Computed values

At the r2SCAN+rVV10 level, the reaction CH3* → CH3(g) (desorption of a radical) at a surface Al atom on otherwise unpassivated AlSb(110) surface (with a bare neighbouring Sb atom, 1.61 nm² surface cell) shows a C–Al bond length before bond breaking of 1.96 Å.